Computed values

We ran DFT (r2SCAN) on the O atom (of those within 4 Å) whose 1s level changes most at an O vacancy holding one H (charge -1; with two electrons trapped on metals) in amorphous In-Ga-Zn-O (In:Ga:Zn = 1:3:2) (remark: such values missed their lab check; a learned potential made the glass; some sites may ionize in a larger cell; some sites aren't minima in HSE06; some sites include a lasting rearrangement of the glass; most sites are probably less stable than at charge +1) and found that its mean absolute ¹⁷O NQCC (C_Q) of 26 oxygen sites is 4.19 MHz, its unsigned ¹⁷O QCC (C_Q), min. over 26 sites is 2.04 MHz, its upper end of the range of ¹⁷O C_Q magnitudes across 26 sites is 6.31 MHz, its site-to-site variation in the absolute ¹⁷O quadrupole coupling constant C_Q (1σ, 26 sites) is 1.14 MHz, its ¹⁷O C_Q magnitude (mean of the 7 sites with 2 Ga and 1 Zn neighbors) is 4.87 MHz and its ¹⁷O C_Q magnitude (mean of the 3 sites with 1 Ga and 2 Zn neighbors) is 5.14 MHz.

When the aqueous reaction of water with the InN model cluster In(NH2)2(NH3)-NHIn(NH2)2(NH3) that breaks the In–N bond (3 further explicit waters, in pure water, hydrolysis) is calculated with PBE0-D3(BJ)/SMD//B3LYP-D4 (remark: this method missed its lab check; the metal has fewer neighbors than in many solids, so may react far more easily than its film; the metal may hold too few waters; ωB97M-V's barriers on metals are below measured ones; forms with a further bridge, which can be much lower, were left out), the Gibbs energy of activation at 25 °C taken as the largest increase from the reactants or any preceding minimum is 40.2 kJ mol⁻¹ and the decadic logarithm of the Eyring–Polanyi rate per bond in s⁻¹ at 25 °C in neat water is 5.8.

We ran LAK on r2SCAN geometries on a Ga atom (bonded to 4 O; to 5 O without the defect; 3.05 Å from the defect) at an O vacancy holding one H (charge -1; as H on metal; the missing O was bonded to 1 In and 2 Ga; nearest metals Ga at 1.7 Å, In at 1.8 Å, Ga at 2.1 Å, Ga at 3.0 Å and Ga at 3.5 Å) in amorphous In-Ga-Zn-O (In:Ga:Zn = 2:3:1) (remark: such values missed their lab check; a learned potential made the glass; the structure isn't a minimum in HSE06; metals trap two of the electrons, and in HSE06 such forms are almost never as stable as charge +1; includes a lasting rearrangement of the glass) and found that its ⁷¹Ga quadrupole coupling constant (C_Q) is 12.4 MHz.

When an ordered monolayer of the carboxylic acid C11H5F17O2 (R-COOH → RCOO* + H*, R = 1H,1H,2H,2H-perfluorodecyl, H* on a surface anion) on unfunctionalized MgO(100) is calculated with rev-vdW-DF2 (remark: not checked against measurements; a small difference, which magnifies errors), the incremental reaction energy per added molecule (2.84 → 3.25 nm⁻², negative if exothermic) is -2.5 eV and the incremental reaction energy per added molecule (3.25 → 3.79 nm⁻², negative if exothermic) is -1.7 eV.

We ran LDA + Kubo-Greenwood on PBEsol geometries on non-crystalline Ni2Si (melt-quenched, begun with parallel moments, atoms at rest, two spin channels in parallel) (remark: the same calculation in PBEsol missed its lab check on glasses; a learned potential made the glass) and found that its residual dc resistivity is 121 uOhm cm.

When Mo_Al at the Al3Sc(111)//Ru(0001) CSL interface (one solute atom per 0.87 nm², matched at 3:13 surface cells, rotated by 16.1°, Ru strained by 2.7% and 2.7%) is calculated with RPBE (remark: not checked against measurements; an idealized interface, with no sites tried inside the Ru), the lowest segregation energy, referenced to a substitutional site in bulk Al3Sc (negative values favour segregation) is -0.11 eV.

When a free-standing (101) slab of nonpolar orthorhombic (Pbcn) HfO2 with 8 cation layers (indexed on a 4.9 × 5.7 × 5.2 Å cell, with 2 H2O taken up on each face per 41 Å² cell) is calculated with r2SCAN+rVV10 (remark: not checked against measurements), the eff. coordination no., cation layer 1 from the surface, avg. of both faces is 5.3, the eff. coordination no., cation layer 2 from the surface, avg. of both faces is 5.9, the eff. coordination no., cation layer 3 from the surface, avg. of both faces is 5.9 and the eff. coordination no., cation layer 4 from the surface, avg. of both faces is 5.8.

We ran rev-vdW-DF2//r2SCAN+rVV10 on the reaction O-H* + O-Ga(OH)2* → (O)2Ga(OH)* + H2O (condensation; following O-H* + GaMe3 → O-GaMe2* + CH4 and then O-GaMe2* + H2O → O-GaMe(OH)* + CH4 and then O-GaMe(OH)* + H2O → O-Ga(OH)2* + CH4; the grafted Ga is bonded to one O and one OH of the surface) on amorphous SiO2 with a surface OH density of 4.1 nm⁻² (1.45 nm² cell) (remark: not checked against measurements; one patch of a glass that a learned potential made) and found that its reaction energy to the separated products is 0.71 eV, its E_adsorbed products − E_reactants, before desorption is -0.30 eV and its gaseous product desorption energy is 1.01 eV.

When one Ar atom on free-standing graphene with a ten-atom hole (two fused rings) whose 8 rim atoms each carry one H (at the transition state for passing through) is calculated with r2SCAN+rVV10, the mean in-plane displacement of the closest H atoms away from the guest (opening widening) is 0.12 Å.

We ran hybrid DFT (HSE06) on a bismuth-for-gallium substitution in Ga3AlP4 (space group P-43m) (an ordered alloy, with the pure elements as reservoirs) (remark: not checked against measurements) and found that its formation energy with the Fermi level at midgap is 3.19 eV, its preferred defect charge q with the electron chemical potential at mid-gap is 0.00 e, its defect formation energy at the valence band maximum (q = +2) is 1.49 eV, its defect formation energy at the valence band maximum (q = +1) is 2.07 eV and its defect formation energy at the valence band maximum (q = 0) is 3.19 eV.

When a single oxygen vacancy near the interface between (100)-oriented orthorhombic HfO2 and the amorphous SiO2 beneath it (3.0 Å into the amorphous SiO2 from interface 1, at a site bonded to 2 Si) is calculated with DFT (r2SCAN) (remark: one site in one model; shallow levels aren't counted), the most stable charge state for EF at the valence band maximum of orthorhombic HfO2 is 2 e and the lowest-energy charge state with the Fermi level at the conduction-band minimum of orthorhombic HfO2 is 0.00 e.

We ran r2SCAN+rVV10 on Si-doped monoclinic Hf0.75Zr0.25O2 (P21/c) with 3.12% of cation sites substituted (stress-free, one quasi-random Hf23Zr8SiO64 cell) and found that its mean net Bader charge of Si is 3.28 e, its mean net Bader charge of Hf is 2.72 e, its mean net Bader charge of Zr is 2.69 e and its mean net Bader charge of O is -1.36 e.